Simulation summary

With DFT-r2SCAN, we obtain for Se incorporated on the P sublattice in SrFe$_2$P$_4$ (I4/mmm, #139) (1 in 16) an a-axis lattice constant of 6.656 Å, a cell parameter along the c axis of 5.327 Å, a mean dopant–neighbour distance over the 4 closest atoms of 2.371 Å and a per-atom volume change ΔV/V$_0$ of 1.740 %.
With DFT-HSE06, we obtain for BaAu2SiSe4 (I222) an a-axis lattice constant of 6.602 Å, a lattice parameter b of 8.189 Å, a cell parameter along the c axis of 8.330 Å, a density ρ of 6.454 g/cm^3, a mean nearest-neighbour (NN) spacing of 2.470 Å and a shortest interatomic distance of 2.296 Å.
With DFT-PBEsol, we obtain for Cu incorporated on the Mg sublattice in Ca$_2$MgNi$_2$ (C2/m, #12) (1 in 7) an a-axis lattice constant of 6.888 Å, a lattice parameter b of 8.691 Å, a cell parameter along the c axis of 4.157 Å, a mean dopant–neighbour distance over the 4 closest atoms of 2.468 Å and a per-atom volume change ΔV/V$_0$ of -1.910 %.
Calculations on N substituting for O in CaOF (C2/m) (25% N) with DFT-HSE06 yield an a-axis lattice constant of 6.490 Å, a lattice parameter b of 3.906 Å, a cell parameter along the c axis of 6.396 Å, a mean distance between the dopant and the closest atom of 1.362 Å and a per-atom volume change ΔV/V$_0$ of 1.429 %.
With DFT-r2SCAN, we obtain for Si incorporated on the P sublattice in a sheet of P$_2$WO$_8$ (1 in 6) an a-axis lattice constant of 5.164 Å, a distance between the outermost atomic planes of 6.556 Å, a mean dopant–neighbour distance over the 4 closest atoms of 1.623 Å and a ΔA$_{atom}$/A$_{atom}$ of 1.095 %.
With DFT-r2SCAN, we obtain for C substituting for N (site 2 of 3) in Zn3MoN4 (Pmn21) (1 in 16) an a-axis lattice constant of 6.474 Å, a lattice parameter b of 5.664 Å, a cell parameter along the c axis of 5.329 Å, a mean dopant–neighbour distance over the 4 closest atoms of 2.024 Å and a per-atom volume change ΔV/V$_0$ of 0.537 %.
With DFT-r2SCAN, we obtain for Se substituting for N in Ge2N2O (Cmc21) (1 in 16) an a-axis lattice constant of 9.518 Å, a lattice parameter b of 5.776 Å, a cell parameter along the c axis of 5.172 Å, a mean dopant–neighbour distance over the 3 closest atoms of 2.423 Å and a per-atom volume change ΔV/V$_0$ of 2.934 %.
With rev-vdW-DF2, we obtain for As$_5$P (Aem2, #39) an a-axis lattice constant of 13.19 Å, a lattice parameter b of 3.686 Å and a cell parameter along the c axis of 10.96 Å.
Calculations on Se incorporated on the Te sublattice (next to 2 Hg and 2 Zn) in CdHgZn$_2$Te$_4$ (P-4m2, #115) (25% Se) with DFT-HSE06 yield an a-axis lattice constant of 4.414 Å, a cell parameter along the c axis of 12.53 Å, a mean dopant–neighbour distance over the 4 closest atoms of 2.620 Å and a per-atom volume change ΔV/V$_0$ of -4.807 %.
With DFT-r2SCAN, we obtain for Cu incorporated on the Au sublattice (14-fold site) in CaAu$_6$Si$_2$ (P4/mmm, #123) (1 in 24) an a-axis lattice constant of 4.432 Å, a cell parameter along the c axis of 8.342 Å, a mean dopant–neighbour distance over the 14 closest atoms of 2.952 Å and a per-atom volume change ΔV/V$_0$ of -0.628 %.
Calculations on Sb incorporated on the S sublattice in ordered PtS$_{0.5}$Se$_{0.5}$ (P-4m2, #115) (1 in 8) with DFT-r2SCAN yield an a-axis lattice constant of 3.600 Å, a cell parameter along the c axis of 6.350 Å, a mean dopant–neighbour distance over the 4 closest atoms of 2.514 Å and a per-atom volume change ΔV/V$_0$ of 2.287 %.
Calculations on antiperovskite Fe$_3$NiN with DFT-r2SCAN yield an a-axis lattice constant of 3.776 Å, a density ρ of 7.411 g/cm^3, a mean nearest-neighbour (NN) spacing of 2.044 Å and an average distance from Ni to its 12 nearest neighbors of 2.670 Å. Experimentally, it has a = 3.79 Å (cubic antiperovskite).